First-principles data

PBEsol run on SnGeO4 [P-421m], (001) surface, 6.1 Å film finished: conduction band minimum below the vacuum level = 6.5 eV
r2SCAN run on monoclinic Pb₆S₃SeTe₂(100) surface [No. 12], d_slab = 19.8 Å finished: conduction band minimum below the vacuum level = 4.0 eV
PW91 run on Pb3SSeTe [P3m1], (11-20) surface, 4.3 Å film finished: conduction band minimum below the vacuum level = 3.3 eV
HSE06@PBE run on tetragonal SeTe₄Zn₅(100) surface [No. 82], d_slab = 4.7 Å finished: conduction band minimum below the vacuum level = 3.3 eV
PBEsol+D3(BJ)-ATM run on rhombohedral Ge₃Si(112̄0) surface [No. 160], slab thickness 7.9 Å, H-passivated finished: conduction band minimum below the vacuum level = 3.3 eV
PBEsol run on HfO2 [P42/nmc], (100) surface, 9.0 Å film finished: conduction band minimum below the vacuum level = 2.0 eV [experimental value: HfO2 (phase not stated): electron affinity = 2.7 eV]
r2SCAN+D3(BJ) run on AlB3N2P2 [Cm], sheet, 1 layer finished: conduction band minimum below the vacuum level = 3.5 eV
LAK run on HfTiO4 [Pc], (010) surface, 5.3 Å film finished: conduction band minimum below the vacuum level = 4.1 eV